Zr₃Se₂Te₄ in P-3m1, no. 164, neutral zirconium vacancy (next to 6 Se), 36-atom cell by r2SCAN+D3(BJ) → average outward movement of the atoms coordinating the defect site 0.034 Å, greatest distance moved by any host atom 0.128 Å
ordered In₀.₅Al₀.₅P₀.₈₇₅As₀.₁₂₅ in Pm, no. 6, germanium dopant on an indium site (site 3 of 4), 1 in 8 by r2SCAN → energy of substitution 1.4 eV
Rh4SiP in R-3m, Cl substituting for P, 1 in 4 by optB86b-vdW (remark: doubtful: it includes the strain energy of another functional's geometry) → energy of substitution 4.1 eV
Zr₄TiNbN₆ in P3m1, no. 156, neutral titanium vacancy, 48-atom cell by BEEF-vdW → near-Fermi-level density of states (DOS, window half-width ≈ 0.4 eV) 0.342 states/eV per atom
(100)-oriented ZrRh₂ surface in Pnma, no. 62, 8.3 Å film by MACE-MPA-0 (machine-learned potential) → specific surface energy 2.1 J/m^2
TaNbSi, (110)-oriented slab, about 9 Å thick ({112} on the underlying tetragonal axes), with W for the outermost Ta by r2SCAN → near-Fermi-level density of states (DOS, window half-width ≈ 0.2 eV) 0.705 states/eV per atom
BeCd4Te5 in Imm2, (100) surface, 8.9 Å film by mBEEF → ionisation energy 5.7 eV
rhombohedral MoS₂, germanium dopant on a molybdenum site, 1 in 16 by HSE06+D3(BJ) → calculated largest Eg near the Fermi energy 0.807 eV, calculated HOMO-LUMO gap 0.000 eV, maximum site-projected spin moment 0.252 Bohr magnetons
ZnSnSb2 in I-42d, Be substituting for Zn, 1 in 8 by PBEsol → energy of substitution 0.3 eV
(11-20)-oriented SrNiCu₂ surface in R3m, no. 160, 4.1 Å film by HSE06 → calculated electronic band gap 0.0 eV
(11-20)-oriented VS surface in P-6m2, no. 187, 6.2 Å film by PBEsol → ⟨dNN⟩ 2.314 Å, slab thickness between the outermost nuclei 5.062 Å, shortest nearest-neighbor distance 2.287 Å
PtSi₄P₄ in P1, no. 1 by PBEsol → ΔHf -0.3 eV/atom